Task: estimate the HSE06 result for the N–N complex (N$_{O}$–N$_{O}$) in hexagonal La$_{2}$O$_{3}$ (P$\bar{3}$m1) (charge +2, spin 1, on the O site with 6 La at a mean 2.73 Å and the O site with 4 La at a mean 2.39 Å, about Cs symmetry, nucleus: La with 6 O at 2.31 to 2.86 Å and 1 N at 2.70 Å, 2.7 Å from the atom with the most spin, mean of 2 alike) (remark: the isotropic part lacks core polarization).
Answer: principal ¹³⁹La hyperfine value (smallest in size) 25.7 MHz, principal ¹³⁹La hyperfine value (middle in size) 28.2 MHz and principal ¹³⁹La hyperfine value (largest in size) 48.2 MHz